w-aluminum nitride, defect pair of Sc incorporated on the Al sublattice and Si incorporated on the Al sublattice, charge +1, atom: Sc with 4 N at 2.03 to 2.09 Å, part of the defect; HSE06 ΔSCF on r2SCAN geometries (remark: such values missed their lab check, which had only other elements); Sc 2p core-level shift with respect to Sc_Al in the 0 charge state 0.65 eV